Calculated properties

Compound, Symmetry, Case, Functional, Remark, Result
cobalt monosilicide, P2_13, "self-supporting film (orientation (110), thickness 0.62 nm), 12 atomic layers, both faces Si-terminated and cut 0.58 Å above the next Co/Si layer, with 3.7 O atoms/nm² adsorbed in an ordered layer on the top face", RPBE on rescaled r2SCAN geometries, this method missed its lab check on elements' work functions, WF (avg. of top and bottom faces) 5.31 eV
"cyclo[CH(SiI)CHCHCHCH](ads) → cyclo[CH(Si)CHCHCHCH](ads) + I(ads) on Si-terminated ZrSi2(021), axes ordered c < a < b", -, -, harmonic transition-state theory on optB88-vdW//rev-vdW-DF2, the same calculation in rev-vdW-DF2 missed its lab check on barriers, "log10 k_fwd (s⁻¹) at 200 °C 12.1; log10 k_fwd (s⁻¹) at 300 °C 12.5; log10 k_fwd (s⁻¹) at 400 °C 12.8; log10 of the reverse rate constant in s⁻¹ at 300 °C, per site at unit coverages 3.2"
titanium disilicide, Fddd, "unsupported Ø 1.57 nm nanowire with [100] axial orientation, made, with a the shortest axis and c the longest, 66 atoms per repeat, as Ti22Si44, 300 K, current along the wire", RPBE on rescaled r2SCAN geometries, not checked against measurements; partly reconstructed from the ideal cut, ballistic conductance at E − E_F = -0.2 eV 12.0 G₀; ballistic conductance at E − E_F = -0.1 eV 11.3 G₀; ballistic conductance at E − E_F = +0.1 eV 9.54 G₀; ballistic conductance at E − E_F = +0.2 eV 7.50 G₀
tetragonal lead titanium oxide, P4mm, substitutional palladium on the titanium site, DFT (r2SCAN), this charge state isn't settled, QTAIM charge of the Pd atom with the defect in the +2 charge state 1.55 e
C on O's site with added H near the interface of amorphous HfO2 on amorphous In3GaZn2O8, -, 6.4 Å into the amorphous In3GaZn2O8 from interface 2, hybrid DFT (HSE06), one site in one model, "net magnetic moment (spin only) in charge state +4 1 μB; largest Hirshfeld atomic magnetic moment, on C, in charge state +4 0.43 μB"
α-quartz SiO2(10-10) with 7.6 vicinal silanols per nm², -, "surface O atom (bonded to H and Si, and to Al of the adsorbate; donating an H bond to O; level with the adsorbate-free surface's top heavy atom) beside intact adsorbed AlMe2Cl, coverage 0.76 per nm²", r2SCAN ΔSCF on r2SCAN+rVV10 geometries, "its lab check passed, but had no case like this", "O 1s binding energy (referenced to the vacuum level of the adsorbate-free surface, calibrated to one measured line) 539.12 eV; O 1s core-level shift with respect to the substrate line 1.00 eV; initial-state contribution to the substrate-referenced oxygen 1s binding-energy shift 0.86 eV; core-hole screening contribution to the O 1s BE shift relative to the substrate signal 0.14 eV"
monoclinic HfO2, P21/c, "vacancy of O next to a vacancy of O, on the O site with 4 Hf neighbours at a mean 2.20 Å and the O site with 3 Hf neighbours at a mean 2.08 Å, net spin 0 μB at charge +2 and 1 μB at charge +1, in a metastable form at charge +2", HISS, the pair isn't bound at some charges; such values missed their lab check, "E_em for electron capture at q = +2 (vertical, if radiative) 1.47 eV; vertical photoionization energy for electron emission from charge state +1 3.23 eV"
the reaction CHN(CH)CH2CH2N* → CHN(CH)CH2CHN* + H* on Co/Si-terminated CoSi2(110), -, -, r2SCAN+rVV10//rev-vdW-DF2, the same calculation in rev-vdW-DF2 missed its lab check, transition-state energy relative to the adsorbed reactant 1.42 eV